{"compound": "S3 Sr1 Y2", "space_group": "P-3m1", "system": "P_S defect (next to 6 Y), 1/12 substitution", "method": "DFT (LDA)", "mean density of states in a window of roughly ±0.4 eV centred on E_F [states/eV per atom]": 0.299}
{"compound": "Al1 C3 Ta4", "space_group": "P63/mmc", "system": "Pb_Al defect, doped with 12.5% lead", "method": "r2SCAN+SOC", "mean density of states in a window of roughly ±0.4 eV centred on E_F [states/eV per atom]": 0.317}
{"compound": "galena (PbS)", "space_group": "Fm-3m", "system": "Re_Pb defect, 1/16 substitution", "method": "DFT-HSE06", "remark": "doubtful", "net μ_spin per cell [μ_B]": 4.98}
{"compound": "Mg5Au4Ge", "space_group": "P4/mmm", "method": "DFT-r2SCAN", "unit-cell parameter a [Å]": 3.245, "unit-cell edge length c [Å]": 16.90, "ρ_calc [g/cm3]": 9.163, "mean distance to the closest neighbouring atom [Å]": 2.839, "minimum distance between any two atoms [Å]": 2.828}
{"compound": "TiAg2Al", "system": "(110) film, about 8 Å thick, with Nb for the outermost Ti", "method": "DFT-PBEsol", "calculated VBM–CBM gap [eV]": 0.00}
{"compound": "Pd2GeSi", "space_group": "P4mm", "system": "(110) surface, 9.6 Å film", "method": "r2SCAN+rVV10", "work function [eV]": 4.77}
{"compound": "NaAg3TiSe4", "space_group": "P-43m", "system": "Sb substituting for Se, 1 in 16", "method": "DFT-PBEsol", "calculated widest band gap in the vicinity of the Fermi level [eV]": 0.993, "calculated electronic gap between occupied and empty levels [eV]": 0.000}
{"compound": "H5 Rh1 Sr2", "space_group": "I4mm", "method": "SCAN", "calculated VBM–CBM gap [eV]": 0.73}
{"compound": "Sb4 Te3", "space_group": "R-3m", "system": "Mg_Sb defect (6-fold site), 1/16 substitution", "method": "PET-OMAD-S (machine-learned potential)", "ΔE_sub [eV]": -1.37}
{"compound": "Au1 Mg1 Pt1 Sc1", "space_group": "F-43m", "method": "DFT-PBEsol", "enthalpy of formation [eV/atom]": -0.89}
{"compound": "GeBi2S2Te2", "space_group": "R3m", "system": "sheet, 2 layers", "method": "r2SCAN+rVV10", "remark": "doubtful", "work function [eV]": 3.93}
{"compound": "RhPtGe2", "space_group": "Pmn21", "system": "Co substituting for Rh, 1 in 8", "method": "HSE12s", "mean density of states in a window of roughly ±0.4 eV centred on E_F [states/eV per atom]": 0.146}